{"compound": "monoclinic Na4MgTeO6", "space_group": "C2", "system": "vacancy on the sodium sublattice, on the 2a site, fractional coordinates 0, 0, 0", "method": "r2SCAN with HSE06 band edges", "remark": "further charges may be stable", "unpaired electrons (charge 0)": 1, "unpaired electrons (charge -1)": 0.00}
{"compound": "SrCrO4", "space_group": "I41/a", "system": "interstitial O", "method": "r2SCAN with HSE06 band edges", "remark": "further charges may be stable", "unpaired electrons (charge +2)": 2, "unpaired electrons (charge 0)": 0.00, "unpaired electrons (charge -2)": 0.00}
{"compound": "orthorhombic MgPdPt2O6", "space_group": "Cmmm", "system": "palladium on the magnesium site", "method": "r2SCAN with HSE06 band edges", "unpaired electrons (charge +1)": 1, "unpaired electrons (charge -1)": 1}
{"compound": "monoclinic Mg2Si2As3P", "space_group": "C2", "system": "substitutional europium on the magnesium site", "method": "r2SCAN with HSE06 band edges", "remark": "further charges may be stable", "unpaired electrons (charge +1)": 6, "unpaired electrons (charge 0)": 7}
{"compound": "orthorhombic HgCdS2", "space_group": "Pmn21", "system": "substitutional nitrogen on the sulfur site, on the 2a site, fractional coordinates 0, 0.42, 0.12", "method": "r2SCAN+rVV10 with HSE06 band edges", "unpaired electrons (charge +3)": 2, "unpaired electrons (charge +2)": 1, "unpaired electrons (charge +1)": 0.00, "unpaired electrons (charge -1)": 0.00}
{"compound": "hexagonal BaSi4O9", "space_group": "P-6c2", "system": "substitutional aluminum on the silicon site, 2c site (1/3, 2/3, 0)", "method": "r2SCAN with HSE06 band edges", "remark": "further charges may be stable", "unpaired electrons (charge 0)": 1, "unpaired electrons (charge -1)": 0.00}
{"compound": "triclinic Pr2MoB2O9", "space_group": "P-1", "system": "vacancy on the boron sublattice, atomic position 2i: 0.24, 0.75, 0.84", "method": "r2SCAN with HSE06 band edges", "remark": "further charges may be stable", "unpaired electrons (charge +2)": 1, "unpaired electrons (charge +1)": 0.00, "unpaired electrons (charge -1)": 0.00, "unpaired electrons (charge -3)": 0.00}
{"compound": "tetragonal CuGa2AsTe2", "space_group": "I-4m2", "system": "substitutional silicon on the gallium site", "method": "r2SCAN+rVV10 with HSE06 band edges", "unpaired electrons (charge +1)": 0.00, "unpaired electrons (charge 0)": 1}
{"compound": "BiCuW2O8", "space_group": "P-1", "system": "Bi on Cu's site", "method": "r2SCAN with HSE06 band edges", "remark": "further charges may be stable", "unpaired electrons (charge +2)": 0.00, "unpaired electrons (charge +1)": 1, "unpaired electrons (charge 0)": 0.00}
{"compound": "triclinic PbC12N4H10Br2", "space_group": "P-1", "system": "substitutional oxygen on the nitrogen site, atomic position 2i: 0.49, 0.56, 0.47", "method": "r2SCAN+rVV10 with HSE06 band edges", "remark": "further charges may be stable", "unpaired electrons (charge +1)": 0.00, "unpaired electrons (charge 0)": 1}
{"compound": "monoclinic Bi2Si2O7", "space_group": "C2/m", "system": "substitutional phosphorus on the silicon site", "method": "r2SCAN with HSE06 band edges", "remark": "further charges may be stable", "unpaired electrons (charge +1)": 0.00, "unpaired electrons (charge 0)": 1}
{"compound": "rock-salt MgSe", "space_group": "Fm-3m", "system": "N on Se's site", "method": "r2SCAN with HSE06 band edges", "remark": "further charges may be stable", "unpaired electrons (charge 0)": 1, "unpaired electrons (charge -1)": 0.00}
{"compound": "K2GeSe3", "space_group": "P-1", "system": "Br on Se's site, site 2i at 0.37 0.81 0.92", "method": "r2SCAN+rVV10 with HSE06 band edges", "unpaired electrons (charge +1)": 0.00, "unpaired electrons (charge 0)": 1, "unpaired electrons (charge -1)": 0.00}
{"compound": "BaAg2S2", "space_group": "P-3m1", "system": "interstitial S", "method": "r2SCAN with HSE06 band edges", "unpaired electrons (charge +1)": 1, "unpaired electrons (charge 0)": 0.00, "unpaired electrons (charge -2)": 0.00}
{"compound": "tetragonal AgMg2AlTe4", "space_group": "I-42m", "system": "vacancy on the aluminum sublattice", "method": "r2SCAN+rVV10 with HSE06 band edges", "unpaired electrons (charge +2)": 1, "unpaired electrons (charge +1)": 0.00, "unpaired electrons (charge 0)": 1, "unpaired electrons (charge -1)": 2, "unpaired electrons (charge -2)": 1, "unpaired electrons (charge -3)": 0.00}
{"compound": "BaSi6ON8", "space_group": "Imm2", "system": "K on Ba's site", "method": "r2SCAN with HSE06 band edges", "remark": "further charges may be stable", "unpaired electrons (charge 0)": 1, "unpaired electrons (charge -1)": 0.00}
{"compound": "monoclinic Sr2MgTeO6", "space_group": "C2/m", "system": "vacancy on the strontium sublattice", "method": "r2SCAN with HSE06 band edges", "unpaired electrons (charge -1)": 1, "unpaired electrons (charge -2)": 0.00}
{"compound": "monoclinic silver indium tungsten oxide", "space_group": "P2/c", "system": "substitutional niobium on the tungsten site", "method": "r2SCAN with HSE06 band edges", "remark": "further charges may be stable", "unpaired electrons (charge 0)": 1, "unpaired electrons (charge -1)": 0.00}
{"compound": "hexagonal Sr4Nb2O9", "space_group": "P63/m", "system": "vacancy on the strontium sublattice, Wyckoff 4f, x = 1/3, y = 2/3, z = 0.14", "method": "r2SCAN with HSE06 band edges", "remark": "further charges may be stable", "unpaired electrons (charge +2)": 0.00, "unpaired electrons (charge 0)": 0.00, "unpaired electrons (charge -1)": 1, "unpaired electrons (charge -2)": 0.00}
{"compound": "ε-molybdic anhydride", "system": "substitutional nickel on the molybdenum site", "method": "r2SCAN+rVV10 with HSE06 band edges", "unpaired electrons (charge +1)": 1, "unpaired electrons (charge 0)": 2, "unpaired electrons (charge -1)": 1, "unpaired electrons (charge -2)": 4, "unpaired electrons (charge -3)": 3}
{"compound": "ilmenite magnesium titanium trioxide", "system": "interstitial titanium", "method": "r2SCAN with HSE06 band edges", "remark": "further charges may be stable", "unpaired electrons (charge +4)": 0.00, "unpaired electrons (charge +3)": 1, "unpaired electrons (charge +2)": 0.00, "unpaired electrons (charge +1)": 1, "unpaired electrons (charge 0)": 2}
{"compound": "orthorhombic MgHg2S3", "space_group": "Cmc21", "system": "substitutional iron on the magnesium site", "method": "r2SCAN+rVV10 with HSE06 band edges", "remark": "further charges may be stable", "unpaired electrons (charge +1)": 5, "unpaired electrons (charge 0)": 4}
{"compound": "tetragonal NaLi3SiO4", "space_group": "I41/a", "system": "vacancy on the lithium sublattice, 16f (0.0, 0.39, 0.32)", "method": "r2SCAN with HSE06 band edges", "remark": "further charges may be stable", "unpaired electrons (charge 0)": 1, "unpaired electrons (charge -1)": 0.00}
{"compound": "MgGa2SiN4", "space_group": "I-42m", "system": "Mg on Ga's site", "method": "r2SCAN with HSE06 band edges", "remark": "further charges may be stable", "unpaired electrons (charge 0)": 1, "unpaired electrons (charge -1)": 0.00}